{"compound": "LaCuGa6", "space_group": "P4/mmm", "method": "DFT-r2SCAN", "crystallographic density Dx [g/cm^3]": 6.96, "energy relative to competing phases [meV per atom]": -19, "crystal binding energy relative to isolated atoms [eV per atom]": 3.54, "N(EF) [per eV per atom]": 0.19}
{"compound": "RbCuPdTe5", "space_group": "P21/m, #11", "method": "DFT-r2SCAN", "crystallographic density Dx [g/cm^3]": 5.69, "energy relative to competing phases [meV per atom]": -4, "crystal binding energy relative to isolated atoms [eV per atom]": 2.94}
{"compound": "Tl2TeO3", "space_group": "P21/c", "method": "r2SCAN+rVV10", "crystallographic density Dx [g/cm^3]": 8.28, "energy relative to competing phases [meV per atom]": 16, "crystal binding energy relative to isolated atoms [eV per atom]": 3.63}
{"compound": "Pb2GaNbO6", "space_group": "Amm2", "method": "DFT-r2SCAN", "crystallographic density Dx [g/cm^3]": 8.68, "energy relative to competing phases [meV per atom]": 38, "crystal binding energy relative to isolated atoms [eV per atom]": 5.25}
{"compound": "SnAs2S", "space_group": "Pmn21, #31", "method": "rev-vdW-DF2", "crystallographic density Dx [g/cm^3]": 5.24}
{"compound": "LaPtN", "space_group": "P4/mmm, #123", "method": "DFT-r2SCAN", "crystallographic density Dx [g/cm^3]": 10.55, "crystal binding energy relative to isolated atoms [eV per atom]": 5.86, "N(EF) [per eV per atom]": 0.46}
{"compound": "W2O5Cl2", "space_group": "C2/m, #12", "method": "r2SCAN+D4", "crystallographic density Dx [g/cm^3]": 5.39, "energy relative to competing phases [meV per atom]": 16}
{"compound": "Na2Ca3Al2F14", "space_group": "I213", "method": "r2SCAN+rVV10", "crystallographic density Dx [g/cm^3]": 3.09, "energy relative to competing phases [meV per atom]": 0, "crystal binding energy relative to isolated atoms [eV per atom]": 5.29, "experimental value": "density = 2.974 g/cm³ (verneite, from unit cell and empirical formula of natural sample, X-ray density)"}
{"compound": "Dy(OH)2Cl", "space_group": "P21/m, #11", "method": "rev-vdW-DF2", "crystallographic density Dx [g/cm^3]": 5.47, "energy relative to competing phases [meV per atom]": -48}
{"compound": "Sr2Ca3Ge3", "space_group": "I4cm, #108", "method": "DFT-r2SCAN", "crystallographic density Dx [g/cm^3]": 3.60, "energy relative to competing phases [meV per atom]": 30, "crystal binding energy relative to isolated atoms [eV per atom]": 3.39, "N(EF) [per eV per atom]": 0.13}
{"compound": "Heusler MgNi2In", "method": "DFT-r2SCAN", "crystallographic density Dx [g/cm^3]": 7.44, "energy relative to competing phases [meV per atom]": 13, "crystal binding energy relative to isolated atoms [eV per atom]": 3.54, "N(EF) [per eV per atom]": 0.57}
{"compound": "Hf2IrSi", "space_group": "Amm2", "method": "rev-vdW-DF2", "crystallographic density Dx [g/cm^3]": 13.38, "N(EF) [per eV per atom]": 0.576}
{"compound": "Tl3BaInI6", "space_group": "I4mm, #107", "method": "DFT-r2SCAN", "crystallographic density Dx [g/cm^3]": 5.92, "energy relative to competing phases [meV per atom]": 33, "crystal binding energy relative to isolated atoms [eV per atom]": 2.70}
{"compound": "KCrS", "space_group": "P4/nmm, #129", "method": "DFT-r2SCAN", "crystallographic density Dx [g/cm^3]": 3.09, "energy relative to competing phases [meV per atom]": 198, "crystal binding energy relative to isolated atoms [eV per atom]": 3.22}
{"compound": "YRu2Si2", "space_group": "I4/mmm, #139", "method": "DFT-PBEsol", "crystallographic density Dx [g/cm^3]": 7.09, "N(EF) [per eV per atom]": 0.49}
{"compound": "LuAs2P3", "space_group": "P21/m, #11", "method": "DFT-r2SCAN", "crystallographic density Dx [g/cm^3]": 5.53, "energy relative to competing phases [meV per atom]": 54, "crystal binding energy relative to isolated atoms [eV per atom]": 3.92}
{"compound": "KAcS2", "space_group": "P63/mmc, #194", "method": "r2SCAN+rVV10", "crystallographic density Dx [g/cm^3]": 4.44, "energy relative to competing phases [meV per atom]": 14, "crystal binding energy relative to isolated atoms [eV per atom]": 4.91}
{"compound": "antifluorite Li2S", "space_group": "Fm-3m, #225", "method": "DFT-r2SCAN", "crystallographic density Dx [g/cm^3]": 1.65, "energy relative to competing phases [meV per atom]": -791, "experimental value": "density = 1.64 g/cm³ (cubic, 298 K)"}
{"compound": "Mg2PbP2", "space_group": "P-3m1, #164", "method": "DFT-r2SCAN", "crystallographic density Dx [g/cm^3]": 4.64, "energy relative to competing phases [meV per atom]": 40, "crystal binding energy relative to isolated atoms [eV per atom]": 3.14}
{"compound": "CsZrO2F", "space_group": "P4/mmm, #123", "method": "DFT-r2SCAN", "crystallographic density Dx [g/cm^3]": 5.78, "crystal binding energy relative to isolated atoms [eV per atom]": 5.76}
{"compound": "LuMg2Ga2", "space_group": "I4/mmm", "method": "DFT-r2SCAN", "crystallographic density Dx [g/cm^3]": 5.87, "energy relative to competing phases [meV per atom]": 41, "crystal binding energy relative to isolated atoms [eV per atom]": 3.04, "N(EF) [per eV per atom]": 0.29}
{"compound": "K3NaP2O6F2", "space_group": "P-3m1, #164", "method": "r2SCAN+rVV10", "crystallographic density Dx [g/cm^3]": 2.74, "energy relative to competing phases [meV per atom]": -10, "crystal binding energy relative to isolated atoms [eV per atom]": 4.78}
{"compound": "ZrAs", "space_group": "Fm-3m, #225", "method": "DFT-PBE", "crystallographic density Dx [g/cm^3]": 6.75, "energy relative to competing phases [meV per atom]": 68, "crystal binding energy relative to isolated atoms [eV per atom]": 5.68, "N(EF) [per eV per atom]": 0.53}
{"compound": "Pt2GaAl3", "space_group": "Pn-3m", "method": "r2SCAN+rVV10", "crystallographic density Dx [g/cm^3]": 8.77, "energy relative to competing phases [meV per atom]": 27, "crystal binding energy relative to isolated atoms [eV per atom]": 5.27, "N(EF) [per eV per atom]": 0.39}